{"formula": "A-La2O3", "case": "(Si_La + H_i) complex, minimum-energy configuration at every charge state", "xc": "HSE06 hybrid DFT", "remark": "not checked against measurements", "(0/-2) charge transition level above the VBM at -1.5% hydrostatic volume change [eV]": 4.807, "(0/-2) charge transition level above the VBM at +1.5% hydrostatic volume change [eV]": 4.719, "ε(0/-2) − E_VBM at -2% biaxial (001) strain [eV]": 5.000, "ε(0/-2) − E_VBM at +2% biaxial (001) strain [eV]": 4.440, "defect level E(0/-2) − Ev in the most stable orientation, uniaxially stressed along [100] to -1% strain [eV]": 4.752, "defect level E(0/-2) − Ev in the most stable orientation, uniaxially stressed along [100] to +1% strain [eV]": 4.727}
{"formula": "the gas-phase dissociation GaMe2(NMe2)⁺ → GaMe2⁺ + NMe2", "xc": "ωB97M-V//ωB97X-D3(BJ)", "remark": "not checked against measurements", "dissociation energy at 0 K [eV]": 1.87}
{"formula": "amorphous phase of In-Ga-Zn-O with 10:1:1 cation stoichiometry", "case": "O atom (bonded to 4 In; 3.11 Å from the defect) at an O vacancy (charge 0; the missing O was bonded to 3 In; nearest metals In at 1.3 Å, In at 1.9 Å, In at 2.5 Å, In at 3.6 Å and In at 3.6 Å)", "xc": "LAK on r2SCAN geometries", "remark": "such values missed their lab check; a learned potential made the glass; includes a lasting rearrangement of the glass", "nuclear quadrupole coupling constant C_Q of ¹⁷O [MHz]": 1.95}
{"formula": "(2×1) Si(100) with Cl on every dimer atom, one each", "case": "etch step (*Si)2(*SiCl)SiCl + Cl(g) → (*Si)(*SiCl)SiCl2 + *Si• (Cl• breaking the Si-Si back bond), 1.18 nm² surface cell", "xc": "HSE06-D3(BJ)//r2SCAN+rVV10", "remark": "not checked against measurements; its electronic state is in doubt; other bonds change too; without the halogen atom's spin-orbit coupling", "energy change from the separated reactants to the product [eV]": -1.37}
{"formula": "a-InGaZnO4 cooled at a rate of 270 × 10¹² K/s", "case": "Ga atom (bonded to 4 O; 3.37 Å from the defect) at interstitial H (charge -1; as a hydroxyl; nearest metals Zn at 2.3 Å, In at 2.5 Å, In at 2.6 Å, In at 2.7 Å and In at 2.9 Å)", "xc": "r2SCAN meta-GGA", "remark": "not checked against measurements; a learned potential made the glass; metals trap two of the electrons, and in HSE06 such forms are almost never as stable as charge +1; without the cell's charged background, about 0.2 eV higher per unit of positive charge; with the core hole its sign may differ", "initial-state Ga 1s core-level shift (CLS) from the mean Ga binding energy in the defect-free film [eV]": 0.18, "initial-state Ga 1s core-level shift (CLS) from the same atom's binding energy in the pristine structure [eV]": -0.50}
{"formula": "hexagonal Zn", "sg": "#194", "case": "shear displacement of 1/3[1-100] across the (0001) slip plane", "xc": "RPBE on r2SCAN geometries", "remark": "not checked against measurements", "unstable stacking-fault energy, relaxed only along the normal [mJ/m²]": 100, "generalized stacking fault energy (GSFE) at the end of the slip path, relaxed only normal to the fault plane [mJ/m²]": 88.1}
{"formula": "reaction of SiH(CH3)3 with CH3OH to form Si(CH3)3(OCH3) and H2 in the gas phase", "xc": "transition-state theory with Eckart tunneling on PW6B95-D3(BJ)//ωB97X-D3(BJ)", "remark": "the same calculation in ωB97M-V missed its lab check on rates", "common logarithm of the high-pressure limiting rate coefficient in cm³ molecule⁻¹ s⁻¹ at 100 °C": -34.0, "common logarithm of the high-pressure limiting rate coefficient in cm³ molecule⁻¹ s⁻¹ at 200 °C": -29.9, "common logarithm of the high-pressure limiting rate coefficient in cm³ molecule⁻¹ s⁻¹ at 300 °C": -27.1, "common logarithm of the high-pressure limiting rate coefficient in cm³ molecule⁻¹ s⁻¹ at 400 °C": -25.1}
{"formula": "β-N4Si3", "sg": "#176", "case": "(Al_Si + O_i) complex, minimum-energy configuration at every charge state", "xc": "HSE06 hybrid DFT", "remark": "not checked against measurements", "V_rel (q = -1, EF = VBM) [Å^3]": 6.7, "relaxation volume of the defect with charge -1, electron chemical potential at the CBM [Å^3]": 4.5, "biaxial strain coefficient of the formation energy ((001) plane, tensile strain positive) in charge state -1, Fermi energy at the valence-band maximum [meV/%]": -120, "minimum ∂E_form/∂ε over orientations, uniaxial tension along [100] with lateral relaxation, charge state -1, Fermi level at Ev [meV/%]": -85, "maximum strain derivative of the defect formation energy over orientations, uniaxial tension along [100], charge state -1, Fermi level at the VBM [meV/%]": -8}
{"formula": "tetragonal (P42/nmc) ZrO2", "case": "clamped to the polar phase's (101) plane at +3% biaxial strain, in its own lowest orientation", "xc": "r2SCAN+rVV10", "remark": "the tetragonal cell is distorted, and is tetragonal only on average", "mean Bader net atomic charge on zirconium [e]": 2.69, "mean Bader net atomic charge on oxygen [e]": -1.35}
{"formula": "hydrogen interstitial (H_i) in a-In-Ga-Zn-O with In:Ga:Zn = 2:1:1", "case": "N = 171 atoms, sample 6, EF − E_CBM = 0, with respect to ½H2", "xc": "HSE06 hybrid DFT", "remark": "a learned potential made the glass; not checked against measurements", "formation energy of the energetically most favourable site, charge +1 [eV]": -1.16, "defect formation energy at the lowest-energy site (q = -1, only the hydride counted for q = -1) [eV]": 1.09, "energy of formation at the most favourable site as a hydroxyl group with two neighbouring trapped electrons (charge -1) [eV]": 0.83}
{"formula": "Mn_2/m-HfO2(-111) (clean surface)", "case": "most favorable adsorption geometry found, cluster unreacted with the surface", "xc": "HSE06+D3(BJ)//r2SCAN+rVV10", "remark": "the same calculation in r2SCAN+rVV10 missed its lab check; rests on an intact structure that is metastable against reacting with the surface", "energy gain per atom on clustering of isolated adatoms (positive if clustering is favourable) [eV]": 0.16, "detachment energy of one atom to an isolated adatom [eV]": 0.32}
{"formula": "theta-Al2O3", "case": "point defect Mg_Al, minimum-energy configuration at every charge state", "xc": "HSEsol", "remark": "not checked against measurements", "V_rel (q = 0) [Å^3]": 5.7}
{"formula": "reaction Ir(acac)2* → Ir(CH3C(O)CHC(CH2)O)(acac)* + H* on Al/Ir-terminated IrAl(110)", "case": "acac: acetylacetonate", "xc": "rev-vdW-DF2", "stretched C-H bond length in the TS geometry (bond breaking) [angstrom]": 1.49, "ν_imag of the transition state (magnitude, slab frozen) [cm-1]": 813, "Q_ads^TS (Bader, net) [e]": -1.95, "zero-point vibrational energy correction to the forward reaction barrier [eV]": -0.16}
{"formula": "osbornite (NTi)", "case": "vacancy-assisted diffusion of substitutional Re on Ti sites, path: the lowest for long-range travel", "xc": "RPBE", "remark": "a rival form or path lies close; not checked against measurements", "ΔP_min, lowest principal value of the transition-state elastic dipole tensor less the orientational average of the ground-state one (P > 0 for expansion) [eV]": 4.7, "intermediate principal component of the activation elastic dipole, saddle point minus orientation-averaged ground state (positive if it expands the crystal) [eV]": 8.5, "largest principal value of the saddle-point elastic dipole tensor relative to the orientationally averaged ground-state dipole tensor (positive for lattice expansion) [eV]": 26.9}
{"formula": "step in which adsorbed AlCl3 and adsorbed NiCl2 react to give adsorbed AlCl4 and adsorbed NiCl on Al/Ni-terminated NiAl(110)", "xc": "harmonic transition-state theory on r2SCAN+rVV10//rev-vdW-DF2", "remark": "the same calculation in rev-vdW-DF2 missed its lab check on barriers; only an estimate, as no saddle converged; further bonds break past the saddle", "log10 of the forward rate coefficient in s⁻¹ per surface site at 200 °C, for unit coverages of the reactants": 5.7, "log10 of the forward rate coefficient in s⁻¹ per surface site at 300 °C, for unit coverages of the reactants": 7.1, "log10 of the forward rate coefficient in s⁻¹ per surface site at 400 °C, for unit coverages of the reactants": 8.0, "log10 of the reverse rate constant in s⁻¹ at 300 °C, per site at unit coverages": 13.1}
{"formula": "4H-CSi", "case": "(V_Si + F_i) complex, 4H polytype, charge -1, spin 1, on the hexagonal site of Si, about Cs symmetry, nucleus: Si with 4 C at 1.81 to 1.90 Å, 1.81 Å from the atom with the most spin, mean of 2 alike", "xc": "PBEsol on HSE06 geometries", "Voronoi spin population of the atom [electrons]": 0.010}
{"formula": "Ir(cyclo[CCHCHCHCH])(cod) adsorbed on Ir(211)", "case": "cod: 1,5-cyclooctadiene", "xc": "optB88-vdW//rev-vdW-DF2", "remark": "the same calculation in rev-vdW-DF2 missed its lab check; some starts fell apart, so it may be short-lived", "formation energy E_f with respect to solid iridium and gaseous CH4 and H2 [eV]": 9.79}
{"formula": "the reaction Co(tmeda)* → Co(CH3N(CH2)CH2CH2N(CH3)CH3)* + H* on Si-terminated CoSi2(111)", "case": "tmeda: tetramethylethylenediamine", "xc": "harmonic transition-state theory on optB88-vdW//rev-vdW-DF2", "remark": "the same calculation in rev-vdW-DF2 missed its lab check on barriers", "200 °C forward rate constant, log10(k/s⁻¹)": 1.9, "300 °C forward rate constant, log10(k/s⁻¹)": 4.0, "400 °C forward rate constant, log10(k/s⁻¹)": 5.5, "log10 of the reverse rate constant in s⁻¹ at 300 °C, per site at unit coverages": 4.9}
{"formula": "α-quartz SiO2", "sg": "P3221", "case": "Ge on Si's site, charge -1, spin 1/2, about C1 symmetry, nucleus: O with 2 Si at 1.61 Å, 3.43 Å from the atom with the most spin", "xc": "r2SCAN on HSE06 geometries", "remark": "a lower, rearranged state exists", "CQ(¹⁷O) [MHz]": -5.26, "Voronoi spin population of the atom [electrons]": 0.020}
{"formula": "amorphous InGaO_x (In/Ga = 2/1)", "case": "O atom (of a hydroxyl; neighbours In at 2.11 Å (which has 5 O), In at 2.25 Å (5 O), In at 2.31 Å (6 O); H at 0.989 Å; 0.99 Å from the defect) at interstitial H (charge +1; as a hydroxyl; nearest metals In at 2.5 Å, In at 2.6 Å, Ga at 2.6 Å, In at 2.6 Å and In at 2.7 Å)", "xc": "r2SCAN ΔSCF", "remark": "a learned potential made the glass; without the cell's charged background, about 0.2 eV higher per unit of positive charge", "O 1s BE shift vs. mean O BE of the defect-free film [eV]": 1.88}
{"formula": "gas-phase reaction NbMe5 + H2O → NbMe4(OH) + CH4", "xc": "PBE0-D3(BJ)", "remark": "not checked against measurements; the barrier from the reactants' complex may be much higher", "single-step enthalpy of the transition state relative to separated reactants at 298 K [kJ mol⁻¹]": 12.7, "ΔS_act at 298 K, 1 bar (one step, reactants at infinite separation) [J/(mol K)]": -167}
{"formula": "gaseous CH3SiH(CH3)SiH3", "xc": "ωB97X-D3(BJ)", "electric dipole moment [D]": 1.17}
{"formula": "6-cation-layer free-standing (10-10) slab of hexagonal wurtzite AlN (P63mc)", "case": "clean slab with optimized in-plane lattice vectors, areas as cleaved", "xc": "r2SCAN+rVV10", "remark": "not checked against measurements", "mean Bader charge of the cations in cation layer 1, counted inward from the surface and averaged over the two faces [e]": 2.38, "mean Bader charge of the cations in cation layer 2, counted inward from the surface and averaged over the two faces [e]": 2.41, "mean Bader charge of the cations in cation layer 3, counted inward from the surface and averaged over the two faces [e]": 2.42}
{"formula": "O vacancy near the interface of amorphous Al2O3 on cubic bixbyite In2O3(001)", "case": "7.3 Å into the bixbyite In2O3 from interface 1, total charge 0, reaction: the O vacancy + H2 → 2 H on its cations", "xc": "r2SCAN + transition-state theory with a kT/h prefactor", "remark": "one path at one site in one model; an end point may not be fully relaxed; may include a change elsewhere in the stack; not checked against measurements", "log10(k_rev/s⁻¹) with zero-point energy correction at 125 °C": -3.3, "log10(k_rev/s⁻¹) with zero-point energy correction at 400 °C": 3.6}
{"formula": "RhAl", "sg": "Pm-3m", "case": "Rh on Al's site paired with one Al vacancy", "xc": "RPBE", "remark": "the same calculation in r2SCAN missed its lab check on diffusion in compounds", "effective energy of formation of the defect at 300 °C, stoichiometric crystal [eV]": 3.23}
{"formula": "reaction Ti(CH3CH(CH3)O)4* → Ti(CH3CH(CH3)O)3(CH3C(CH3)O)* + H* on Si-terminated C49-TiSi2(021) (axes a < c < b)", "xc": "r2SCAN+rVV10//rev-vdW-DF2", "remark": "this method puts whole depositions too far uphill", "energy change of the surface reaction, each species adsorbed on its own [eV]": -0.42}
{"formula": "O3/monolayer MoS2, freestanding", "case": "molecular adsorption, coverage 0.72 nm⁻²", "xc": "ωB97M-V//r2SCAN+rVV10", "remark": "not checked against measurements; at best metastable, as a reacted form is lower in r2SCAN+rVV10", "energy of adsorption, negative when adsorption is favorable [eV]": -0.18}
{"formula": "bond-breaking step that turns adsorbed Al(CH2CHCH2)Cl2 into adsorbed Al(CH2CHCH2)Cl plus chlorine adatom on Al/Co-terminated CoAl(110)", "xc": "r2SCAN+rVV10//rev-vdW-DF2", "remark": "this method puts whole depositions too far uphill; the slab's lower magnetic state isn't used", "energy change of the surface reaction, each species adsorbed on its own [eV]": -0.38}
{"formula": "the reaction RuCp(CO)2* → RuCp(CO)* + CO* on Ru(10-15)", "xc": "RPBE//rev-vdW-DF2", "activation barrier relative to the adsorbed reactant [eV]": 0.13}
{"formula": "SiO2 on fully strained Si0.75Ge0.25(001) (a∥ = a_Si)", "case": "Si dangling bond (backed by two Si and one Ge, a centre of the Pb family) near the interface, 0.9 Å into the Si0.75Ge0.25 from interface 1, total charge 0, reaction: Si-H + HF → Si-F + H2", "xc": "HSE06 hybrid DFT", "remark": "one path at one site in one model; not checked against measurements", "forward reaction barrier [eV]": 1.61}
{"formula": "gas-phase reaction InCl2(NEt2) → InCl2(NHEt) + C2H4", "xc": "CCSD(T)//PBE0-D3(BJ)", "remark": "not checked against measurements", "298 K reaction enthalpy [kJ mol⁻¹]": 74.4}
{"formula": "hexagonal CW", "sg": "#187", "case": "interstitial Mg (Mg_i) diffusion", "xc": "PBEsol on r2SCAN geometries", "remark": "not checked against measurements", "Em in the (001) plane [eV]": 2.57, "Em (3D), upper bound [eV]": 4.63, "formation energy of the highest transition state for Mg migration, referenced to bulk Mg [eV]": 11.57}